- B segregated at the Σ5 (210)[001] symmetric tilt grain boundary in fcc Rh, most energetically favourable interstice, solute density of one atom per 0.81 nm²: r2SCAN (remark: this method missed its lab check) segregation energy with respect to the interstitial solute in bulk Rh (negative if bound) -1.20 eV